Simulation summary

In2Si2O7 (C2/m), +1% uniaxial strain along [001] by DFT-PBEsol -> static k value 9
AlB5N6 (P3m1) by DFT-PBEsol -> static k value 8
cesium bismuth sulfide CsBiS2 (R3m) by DFT-PBEsol -> static k value 35
BaMg2Si2O7 (C2/c), uniaxially strained by -2% along [100] by DFT-r2SCAN -> static k value 9
UBi2O6 (P-3m1), +1% biaxial strain in the (0001) plane by DFT-r2SCAN -> static k value 47
GaAl6BN8 (P3m1) by DFT-PBEsol -> static k value 11
Li2Ta2SeTe3 (P3m1) by DFT-PBEsol (remark: doubtful) -> static k value 18
lithium nitride LiN3 (R-3m) by DFT-PBEsol -> static k value 9